[RPBE//rev-vdW-DF2] SiH2N(C(CH3)(NCH(CH3)2))(CH(CH3)2)/Cu(111) (remark: the same calculation in rev-vdW-DF2 missed its lab check): formation energy relative to CH4(g), NH3(g), SiH4(g) and H2(g) = 8.93 eV
[rev-vdW-DF2] reaction Ti(N(CH3)2)4(g) + 7/2 [AlH(CH3)2]2(g) → TiAl2(s) + 4 Al(N(CH3)2)(CH3)2(g) + AlH2(CH3)(g) + 5 CH4(g) (remark: this method missed its lab check, putting depositions too far uphill): E_elec(products) − E_elec(reactants) = -1.29 eV, Δ_rG at 200 °C, p_i = 1 bar for every gas = -4.32 eV, Δ_rG at 300 °C, p_i = 1 bar for every gas = -4.99 eV, Δ_rG at 400 °C, p_i = 1 bar for every gas = -5.64 eV
[DD-PBE0 on HSE06 geometries] beta-trisilicon tetranitride, H–C defect pair (H_i–C_Si), charge 0, spin 1/2, about Cs symmetry, nucleus: Si with 4 N at 1.73 Å, 4.87 Å from the atom with the most spin, mean of 2 alike (remark: this charge is never the stable one): integrated spin magnetization in the atom's Voronoi volume = 0.001 electrons
[HSE06-D3(BJ)//r2SCAN+rVV10] hydroxylated m-ZrO2(-111) slab carrying 4.5 bridging OH per nm², reaction O-H* + MoCl5 → O-MoCl4* + HCl at a full inhibitor layer of bis(dimethylamino)dimethylsilane (bound by SiMe2(NMe2)2 + H* → SiC4H12N* + C2H7N; 2.3 per nm²), less one molecule per cell,, 1.33 nm² supercell (remark: not checked against measurements): TS energy relative to separated reactants = -2.17 eV, activation barrier from the adsorbed state = 1.93 eV, change in transition-state energy due to the inhibitor (inhibited − uninhibited, most favorable site on each) = 0.28 eV, energy change of reaction from isolated reactants to adsorbed products = -3.55 eV, reaction energy from the separated reactants to the separated products = -3.18 eV